Calculated properties

Ba₃Sr₃Ca₈ [P-1], neutral Ca vacancy (VCa) (next to 4 Ba, 6 Ca and 2 Sr), 28-atom cell, from the pure elements by MACE-MPA-0 (machine-learned potential) → energy of formation 0.9 eV
Ba2SrInO [P4/mmm], neutral In vacancy, 40-atom cell, from the pure elements by PET-MAD-S 1.6 (machine-learned potential) → energy of formation 1.6 eV